Calculations on YScB$_4$ (yttrium scandium boride) (Pmmm) (periodic 1/1 multilayer) with HSE06 yield an electronic DOS in a window of about ±0.4 eV centered on the Fermi energy of 0.240 states/eV per atom.

Calculations on Cd3 Mn3 Se4 Te2 (P3m1) (at the lattice parameters of Mg$_3$Mn$_3$Se$_4$Te$_2$) with GGA-PBEsol yield an electronic DOS in a window of about ±0.4 eV centered on the Fermi energy of 0.323 states/eV per atom, a degree of spin polarisation around E$_F$ of -67.08 % and a maximum local spin moment of 4.306 Bohr magnetons.

With revTPSS, we obtain for RuIrO4 (Cmmm) an electronic DOS in a window of about ±0.4 eV centered on the Fermi energy of 0.480 states/eV per atom.

With r²SCAN, we obtain for Ge1 Pt2 Si1 (Pmn2$_1$) an electronic DOS in a window of about ±0.4 eV centered on the Fermi energy of 0.244 states/eV per atom.